DFT results

a parallel bilayer of SnS2 with its upper layer shifted 7/12 of the cell's long diagonal from AbC CaB stacking, sites lettered from the bottom, anions in capitals, AbC AbC is at 1/3 by r2SCAN+rVV10 (remark: not checked against measurements) => energy relative to AbC AbC stacking 14.71 meV per unit cell, interlayer spacing between the facing atomic planes 3.179 Å